First-principles data

NH2/NH-terminated β-Si3N4(0001) (6.0 NH2 nm⁻², 6.0 NH nm⁻²), band of the scissor of NH2 bonded to Si (one mode per cell) at the reacting site before the step N-H* + N-HfCl3* → (N)2HfCl2* + HCl (earlier: HfCl4 binds at N-H and loses Cl as HCl), 1.5 nm² cell by rev-vdW-DF2 (remark: not checked against measurements) -> integrated IR absorption intensity per cell, polarised along the surface normal 18 km/mol
OH-terminated α-cristobalite SiO2(101) with 4.9 single Si-OH groups per nm², band of the antisymmetric C-H stretch of CH3 bonded to N (the highest in wavenumber of 3 such; 3 modes per cell) at the reacting site after the step Hf-O-H* + SiH(NMe2)3 → Hf-O-SiH(NMe2)2* + HNMe2 (earlier: HfCl4 binds at O-H and loses Cl as HCl, then H2O replaces the grafted group's Cl with OH, releasing HCl (three times)), 1.6 nm² cell by r2SCAN+rVV10 (remark: not checked against measurements; the product may have lower forms) -> integrated IR absorption intensity per cell, polarised along the surface normal 4.5 km/mol
(001) face of silicon (2×1 structure, rest of the surface covered with H), band of the antisymmetric deformation of CH3 bonded to Si (2 modes per cell) at the reacting site after the step SiH3CH3(g) → SiH3* + CH3* (at the two atoms of one dimer (bare Si and bare Ge)), 2.4 nm² cell by r2SCAN+rVV10 (remark: not checked against measurements; the product may have lower forms) -> integrated IR absorption intensity per cell, polarised along the surface normal 0.9 km/mol